First-principles data

According to r2SCAN, Si: silicon with 3 B and 1 Ga added, and 3 Si removed, structure fc012e has an energy relative to the starting structure of -0.80 eV.
According to r2SCAN, Pt6In2Ga2B [R-3m] has a volume of 17 Å³/atom.
According to r2SCAN, U2Nb2O11 [C2/m] has a density ρ of 6.85 g cm⁻³, an energy relative to competing phases of 78 meV per atom and a crystal binding energy relative to isolated atoms of 6.67 eV per atom.
At the r2SCAN+rVV10 level, the (10-11) surface plane of Ba3ScTe2Se3 [P63/mcm] shows a surface formation energy of 0.7 J m-2.
At the r2SCAN level, the (001) surface of BaAl2Ge2 [Pnma] shows a surface formation energy of 0.8 J m-2.
According to our DFT code (r2SCAN), ZnTe, doped with 10^18.15 cm⁻³ P, grown at 750 °C with anion share 0.42 (remark: an upper limit) has a log10 of the compensating charge concentration in cm⁻³ of 12.
According to VASP (PBE), Ga4As3P (1.5 µm, 1e15 cm⁻³ doping) has a reverse breakdown voltage V_BR of 42.7 V, a common logarithm of the tunnelling current at the onset of breakdown of -3.07 A/cm², an electron drift speed at breakdown of 0.589 10⁷ cm/s and an E(α_p = 10⁴ cm⁻¹) of 0.282 MV/cm.
At the HSE06 level, LaSF [P4/nmm] shows a theoretical direct band gap of 2.41 eV. In experiments on it, the optical gap is 3.0 eV (tetragonal, PbFCl type, diffuse reflectance).
According to our DFT code (PBEsol), Cu: the Cu(111) surface with 2 C and 3 O added, structure 43ef10 has an energy relative to the starting structure of -0.25 eV.
At the HSE06+D3 level, berndtite (SnS2) [P-3m1] shows a volume of 22 Å³/atom.
At the DFT code (PBE-D3) level, GeMe3(NiPr2), 120 °C shows an E_TS(oxide) of -0.02 eV and a reaction energy on the oxide surface of -0.73 eV.
At the PBE level, the (110) surface plane of Heusler Ru2VSi shows a WF of 4.6 eV.
According to r2SCAN, NpPuO6 [P-1] has a density ρ of 6.78 g cm⁻³, an energy relative to competing phases of 49 meV per atom and a crystal binding energy relative to isolated atoms of 5.86 eV per atom.
At the r2SCAN level, the (210) surface of KPaO3 [Pm-3m] shows a surface formation energy of 1.1 J m-2.
According to r2SCAN, Rb2UO4 [I4/mmm] has a formation energy from the elements of -2.8 eV per atom. Experimentally, it has a formation enthalpy of -1922.7 kJ/mol (298.15 K, solution calorimetry).
At the r2SCAN+rVV10 level, Ba3ZrTi2O9 [Cm] shows a volume of 13 Å³/atom.
According to our DFT code (PBE), Os3Pd/Os(0001), 350 °C, 100 Pa has a minimum exchange energy with the second layer of 1.20 eV, an OH + H activation energy (E_a) of 0.96 eV and a base-10 logarithm of the cleaning time in seconds of 1.74.
According to r2SCAN, the (10-12) surface plane of Nd2MgN2Se [P63/mmc] has a surface formation energy of 0.8 J m-2.
According to r2SCAN, PrRhGe3 [I4mm] (remark: 4f moments left out) has a net spin moment of 0.0 μB per atom.
At the r2SCAN+rVV10 level, the (10-12) surface of ScPo [P63/mmc] shows a surface formation energy of 0.8 J m-2.
At the r2SCAN level, SrBeO2 [I-42d] shows a bulk elastic modulus of 130 GPa.
At the r2SCAN+rVV10 level, CuZrGeTe3 [R3m] shows a theoretical electronic band gap of 0.0 eV.
At the DD-r2SCANH with spin-orbit coupling level, PbHfO3 [R3c] shows a minimum direct energy gap less the fundamental gap with the dielectric-dependent hybrid DD-r²SCANH of 0.00 eV.
At the effective-mass theory with HSE06 parameters and dopant level, in ionisation statistics level, InP (dopant: Cd, doping level: 1×10¹³/cm³, strain: +0.5%) shows a carrier freeze-out temperature of 47.3 K.
According to r2SCAN+rVV10, Li2ThTe3 [R-3] has a theoretical electronic band gap of 1.8 eV.
At the r2SCAN level, Ru4AlSi3 [I4/mmm] shows a density ρ of 8.59 g cm⁻³, an energy relative to competing phases of -3 meV per atom, a crystal binding energy relative to isolated atoms of 6.08 eV per atom and a N(E_F) of 0.17 per eV per atom.
At the r2SCAN level, Sm9S8F11 [Imm2] shows a weighted surface energy γ̄ (Wulff shape) of 0.52 J m-2 and a fraction of the Wulff shape covered by the predominant {hkl} family of 60 %.
According to r2SCAN, HfO2: monoclinic HfO2 with 1 N, 1 Si and 1 H added, and 1 O removed, in charge state +2, structure e8befc has an energy relative to the starting structure of -1.90 eV.
At the VASP (PBEsol with hybrid band edges) level, beryllium-doped GaAs containing 30 mol% AlAs, with a dopant concentration of 10^19.65 cm⁻³, after growth in 10^−1 bar of hydrogen at 900 °C and anion share 0.6 followed by annealing at 400 °C shows a supersaturation Δμ of -0.141 eV.
At the HSE06+D3 level, In2TeO6 [P321] shows a net spin moment of 0.0 μB per atom.
According to r2SCAN, Ca7Ag4Si4 [Immm] has a net spin moment of 0.0 μB per atom.
According to r2SCAN+rVV10, Hf4RuHg [P4/mmm] has a density ρ of 14.24 g cm⁻³, an energy relative to competing phases of 14 meV per atom, a crystal binding energy relative to isolated atoms of 6.07 eV per atom and a N(E_F) of 0.49 per eV per atom.